Computed values

According to DFT-r2SCAN, SrGaSbO5 (C2/c) has an energy separation between the two highest valence bands of 0.20 eV.

At the r²SCAN+rVV10 level, GeAs2Te4 (Pnma, no. 62) shows an energy separation between the two highest valence bands of 0.02 eV.

According to r²SCAN+rVV10, C11H12FIN4O3 (P1, no. 1) has an energy separation between the two highest valence bands of 1.01 eV.

According to r²SCAN+rVV10, Tc3Se4I (P21/c, no. 14) has an energy separation between the two highest valence bands of 0.00 eV.

According to r²SCAN+rVV10, C18H13Br (P-1, no. 2) has an energy separation between the two highest valence bands of 0.11 eV.

At the r²SCAN+rVV10 level, Y3K3TeS8 (R-3m, no. 166) shows an energy separation between the two highest valence bands of 0.65 eV.

According to r²SCAN+rVV10, Al2GaTlCl8 (P-3m1, no. 164) has an energy separation between the two highest valence bands of 0.43 eV.

According to r²SCAN+rVV10, ordered Mg0.25Cd0.75Br2 (R-3m, no. 166) has an energy separation between the two highest valence bands of 0.00 eV.

According to r²SCAN+rVV10, C2H2N6 (P21/c, no. 14) has an energy separation between the two highest valence bands of 0.00 eV.

At the DFT-r2SCAN level, URb2F8 (Imm2, no. 44) shows an energy separation between the two highest valence bands of 0.00 eV.

At the DFT-r2SCAN level, AgNaF6 (R-3, no. 148) shows an energy separation between the two highest valence bands of 0.02 eV.

At the r²SCAN+rVV10 level, C30H28N2NiS4 (P-1, no. 2) shows an energy separation between the two highest valence bands of 0.04 eV.

According to DFT-r2SCAN, AcSO4F (C2/m, no. 12) has an energy separation between the two highest valence bands of 0.14 eV.

At the r²SCAN+rVV10 level, Cs2SbCl7 (Fm-3m, no. 225) shows an energy separation between the two highest valence bands of 0.00 eV.

According to DFT-r2SCAN, BiYO3 (R-3, no. 148) has an energy separation between the two highest valence bands of 0.01 eV.

According to DFT-r2SCAN, Ti2O(PO4)2·2H2O (P-1) has an energy separation between the two highest valence bands of 0.09 eV.

According to r²SCAN+rVV10, CuTl2PSe4 (I-4, no. 82) has an energy separation between the two highest valence bands of 0.68 eV.

At the DFT-r2SCAN level, SrP3 (C2/m) shows an energy separation between the two highest valence bands of 0.55 eV.

According to r²SCAN+rVV10, ilmenite-type TiSnO3 (R-3) has an energy separation between the two highest valence bands of 2.44 eV.

At the DFT-r2SCAN level, ordered Sr0.75Ca0.25F2 (I4/mmm, no. 139) shows an energy separation between the two highest valence bands of 0.00 eV.

At the r²SCAN+rVV10 level, LuRbSe2 (R-3m, no. 166) shows an energy separation between the two highest valence bands of 0.00 eV.

At the r²SCAN+rVV10 level, ordered BaTe0.5Se0.5 (R3m, no. 160) shows an energy separation between the two highest valence bands of 0.00 eV.

At the r²SCAN+rVV10 level, PbRb6Br8 (R-3, no. 148) shows an energy separation between the two highest valence bands of 0.18 eV.

At the DFT-r2SCAN level, SnInAgS4 (Imma, no. 74) shows an energy separation between the two highest valence bands of 0.06 eV.